First-principles data

* GaAl7N8 (Cm), Na on Al's site, an ordered alloy, on the 2a site with 4 N neighbours at a mean 1.90 Å: hybrid DFT (HSE06) dNN(Na–N) at q = 0 2.17 Å, displacement of Na from the lattice site in charge state 0 0.06 Å